Hf₃SnC₂ MAX phase by r2SCAN => total magnetic moment per atom 0.0 μB per atom
Hf₈Ti₁₅RuO₄₈ (P1) by r2SCAN (remark: the magnetic order is undecided) => site magnetic moment (max.) 1.07 μ_B, μ_0M_s 0.03 T, energy advantage of parallel spin alignment over the best alternative arrangement 0.0 meV per magnetic atom